Calculated properties

Crystal	Symmetry	Case	Functional	Holes' deformation potential [eV]
Mo<sub>3</sub>Sb<sub>5</sub>Te<sub>2</sub>	I4/mmm, No. 139	temperature: 600, bands: hse06, carriers: holes, doping: 19	strained cells' levels (r²SCAN, without spin-orbit coupling)	0.6
MgHgCd<sub>2</sub>Se<sub>4</sub>	I-42m, No. 121	-	strained cells' levels (r²SCAN, without spin-orbit coupling)	1.1
BaCaCd<sub>2</sub>Sn<sub>2</sub>P<sub>4</sub>	R3m, No. 160	temperature: 600, bands: hse06, carriers: holes, doping: 19	strained cells' levels (r²SCAN, without spin-orbit coupling)	2.4
Sc<sub>3</sub>InS<sub>6</sub>	R3, No. 146	-	strained cells' levels (r²SCAN, without spin-orbit coupling)	2.2
Ag3TaTe4	P-43m	temperature: 600, bands: hse06, carriers: holes, doping: 19	strained cells' levels (r²SCAN, without spin-orbit coupling)	1.2
ordered CdSe<sub>1.5</sub>S<sub>0.5</sub>	Pc, No. 7	-	strained cells' levels (r²SCAN, without spin-orbit coupling)	2.3
BiScTe<sub>3</sub>	Pnma, No. 62	temperature: 600, bands: hse06, carriers: holes, doping: 19	strained cells' levels (r²SCAN, without spin-orbit coupling)	0.9
CsAg3S2	P-3m1	temperature: 900, bands: hse06, carriers: holes, doping: 19	strained cells' levels (r²SCAN, without spin-orbit coupling)	1.2
Cu<sub>2</sub>ZnGeTe<sub>4</sub>	Pc, No. 7	temperature: 600, bands: hse06, carriers: holes, doping: 19	strained cells' levels (r²SCAN, without spin-orbit coupling)	2.7
KTlBi<sub>2</sub>Te<sub>4</sub>	R-3m, No. 166	temperature: 600, bands: hse06, carriers: holes, doping: 19	strained cells' levels (r²SCAN, without spin-orbit coupling)	2.6
Li<sub>2</sub>Ti<sub>2</sub>CoIrSi<sub>2</sub>	I-42d, No. 122	temperature: 900, bands: hse06, carriers: holes, doping: 19	strained cells' levels (r²SCAN, without spin-orbit coupling)	1.6
beta-indium(III) sulfide	-	temperature: 900, bands: hse06, carriers: holes, doping: 19	strained cells' levels (r²SCAN, without spin-orbit coupling)	2.0